1. aqueous-phase scission of the molybdenum–oxygen bond in MoO2(OH)-OMoO2OH (a molecular model for MoO3) by the Cl⁻ ion, 3 further explicit waters, etchant at 1 mol/L, a path on which the metal first binds the new group: ωB97M-V/SMD//B3LYP-D4 (remark: this method missed its lab check; the vibrations don't confirm a saddle; the metal has fewer neighbors than in many solids, so may react far more easily than its film; the metal may hold too few waters; ωB97M-V's barriers on metals are below measured ones; forms with a further bridge, which can be much lower, were left out) in vacuo electronic energy contribution to the free energy of activation at 25 °C 43.8 kJ mol⁻¹, continuum solvation term of the activation Gibbs energy ΔG‡ at 25 °C 5.9 kJ mol⁻¹, ΔZPE term of the free-energy barrier ΔG‡ at 25 °C -7.5 kJ mol⁻¹, thermal enthalpy correction to ΔG‡ (excluding ZPE) at 25 °C -2.2 kJ mol⁻¹, activation entropy term −TΔS‡ at 25 °C 1.8 kJ mol⁻¹